First-principles data

F6 Pb1 Sr1 (R-3, rhombohedral) (strained +4.5% in shear between [1-100] and [11-20]) was studied in DFT (r2SCAN) (remark: without LO-TO splitting), where its maximum zone-center phonon frequency (no LO-TO splitting) equals 555 cm-1.

Within hybrid DFT (HSE06), Cs2HgSnSe4 (I-4) (remark: without LO-TO splitting) is found to have a maximum zone-center phonon frequency (no LO-TO splitting) of 232 cm-1.

Within SevenNet-0 (machine-learned potential), Ni1 Pt1 Ti1 Zn1 (I-4m2, tetragonal) ([100] axis strained uniaxially by -2.25%) is found to have a strain energy E_s of 1.271 meV atom⁻¹ and a uniaxial stress (+ tensile, − compressive) of -1.294 GPa.

Within DFT (r2SCAN), Al4 Sc1 Ti2 (I4/mmm, tetragonal) is found to have a bulk resistivity at room temperature of 28.8 μΩ·cm.

Al2 Nb1 Rh1 (P4/mmm, tetragonal) was studied in DFT (r2SCAN), where its elastic stiffness coefficient c13 equals 134.0 GPa, its elastic stiffness coefficient c33 equals 237.0 GPa, its elastic stiffness coefficient c44 equals 129.2 GPa, its Poisson's ratio (Voigt–Reuss–Hill average) equals 0.277, its aggregate compressional wave velocity V_P equals 6.580 km/s and its transverse wave speed c_T in a polycrystalline solid equals 3.652 km/s.

In2 S3 Sb2 Se3 (R3m, rhombohedral) (ε_biax = +2% in the (0001) plane, all other strains zero) was studied in vdW-DF-cx, where its theoretical band-gap energy equals 0.88 eV.

Ir1 O4 Ta1 (I4_1md, tetragonal) was studied in DFT (PBEsol), where its theoretical band-gap energy equals 1.02 eV.

Bi4 S3 Sb2 (P-3m1, trigonal) ((0001) in-plane biaxial strain of +2.25%) was studied in r2SCAN+D3(BJ), where its strain energy E_s equals 8.462 meV atom⁻¹ and its mean in-plane stress (negative in compression) equals 2.087 GPa.